First-principles data

DFT-r2SCAN run on ScB4N5 (space group R3m) finished: calculated band gap = 1.56 eV
rev-vdW-DF2 run on W2Se3Te (space group P3m1), P3m1 configuration, 15% heteroatomic pairs finished: calculated band gap = 0.62 eV
HSE06@PBE run on WZ gallium arsenide finished: calculated band gap = 1.25 eV; vs experiment: GaAs (cubic, F-43m): band gap = 1.35 eV
GFN1-xTB (tight binding) run on W3NbS8 (space group P-6m2), +3% isotropic strain within the (0001) plane finished: calculated band gap = 0.00 eV